Computed values

At the HSE06 hybrid DFT level, wurtzite ZnS (P6_3mc, #186) (temperature: 300) shows a lattice thermal conductivity along c at 300 K by the Boltzmann equation in HSE06 of 36.64 W/(m K) and a rise in the lattice thermal conductivity in HSE06 at 300 K with one isotope of each element of 9.1 %. Experiment gives ZnS (cubic, F-43m) a thermal conductivity of 0.27 W/(cm K) (300 K).

According to HSE06 hybrid DFT, Tl2BeSiS4 (C2, #5) has a calculated least direct gap of 3.13 eV and a calculated band gap with spin-orbit coupling of 2.83 eV.

At the r²SCAN+U level, RaNiO(O2) (Cmc21) (remark: without scattering by spins) shows a lattice thermal conductivity along a at 300 K by the Boltzmann equation in r2SCAN+U of 1.77 W/(m K), a lattice thermal conductivity along b at 300 K by the Boltzmann equation in r2SCAN+U of 1.17 W/(m K), a lattice thermal conductivity along c at 300 K by the Boltzmann equation in r2SCAN+U of 2.43 W/(m K), a lattice thermal conductivity in its best direction at 300 K by the Boltzmann equation in r2SCAN+U of 2.43 W/(m K) and a mean lattice thermal conductivity with one isotope of each element at 300 K by the Boltzmann equation in r2SCAN+U of 1.79 W/(m K).

According to r2SCAN meta-GGA, LiWSbO6 (R3) has a bulk modulus of 124 GPa.